According to r2SCAN, with a core hole, orthorhombic CaZrO3 (element: O) has a site-averaged oxygen 1s XPS binding energy calculated with a core hole of 527.39 eV and a site-to-site spread in O 1s binding energy (max − min) of 0.03 eV.